ωB97M-V//ωB97X-D3(BJ) predicts that gaseous GeMe2Br2 (name: dibromodimethylgermane) has a Br 4p share of the orbital emptied by vertical ionization of 68 %, a C 2p share of the orbital emptied by vertical ionization of 25 % and a root-mean-square radius of the orbital emptied by vertical ionization of 2.3 Å.

ωB97M-V//ωB97X-D3(BJ) gives gaseous PtBr(CO) (name: bromo(carbonyl)platinum) a Br 4p share of the orbital emptied by vertical ionization of 83 %, a Pt 5d share of the orbital emptied by vertical ionization of 12 % and a root-mean-square radius of the orbital emptied by vertical ionization of 1.8 Å.

ωB97M-V//ωB97X-D3(BJ) predicts that gaseous CFClBr2 (name: dibromochlorofluoromethane) has a Br 4p share of the orbital emptied by vertical ionization of 94 %, a Cl 3p share of the orbital emptied by vertical ionization of 5 % and a root-mean-square radius of the orbital emptied by vertical ionization of 2.1 Å.

ωB97M-V//ωB97X-D3(BJ) gives gaseous BFBr2 (name: dibromofluoroborane) a Br 4p share of the orbital emptied by vertical ionization of 99 % and a root-mean-square radius of the orbital emptied by vertical ionization of 2.1 Å.

ωB97M-V//ωB97X-D3(BJ) gives gaseous CHFBr2 (name: dibromofluoromethane) a Br 4p share of the orbital emptied by vertical ionization of 100 % and a root-mean-square radius of the orbital emptied by vertical ionization of 2.0 Å.

ωB97M-V//ωB97X-D3(BJ) predicts that gaseous InBr3(py) (name: tribromo(pyridine)indium) has a Br 4p share of the orbital emptied by vertical ionization of 99 % and a root-mean-square radius of the orbital emptied by vertical ionization of 1.9 Å.

ωB97M-V//ωB97X-D3(BJ) gives gaseous B2Br4 (name: diboron tetrabromide) a Br 4p share of the orbital emptied by vertical ionization of 78 %, a B 2p share of the orbital emptied by vertical ionization of 14 %, a B 2s share of the orbital emptied by vertical ionization of 5 % and a root-mean-square radius of the orbital emptied by vertical ionization of 2.4 Å.

ωB97M-V//ωB97X-D3(BJ) predicts that gaseous PbBr3 (name: lead tribromide) has a Br 4p share of the orbital emptied by vertical ionization of 62 %, a Pb 6s share of the orbital emptied by vertical ionization of 22 %, a Pb 6p share of the orbital emptied by vertical ionization of 14 % and a root-mean-square radius of the orbital emptied by vertical ionization of 2.5 Å.

ωB97M-V//ωB97X-D3(BJ) predicts that gaseous GeMe3Br (name: bromotrimethylgermane) has a Br 4p share of the orbital emptied by vertical ionization of 77 %, a C 2p share of the orbital emptied by vertical ionization of 18 % and a root-mean-square radius of the orbital emptied by vertical ionization of 1.9 Å.

ωB97M-V//ωB97X-D3(BJ) predicts that gaseous PtBr (name: platinum monobromide) has a Br 4p share of the orbital emptied by vertical ionization of 63 %, a Pt 5d share of the orbital emptied by vertical ionization of 36 % and a root-mean-square radius of the orbital emptied by vertical ionization of 1.7 Å.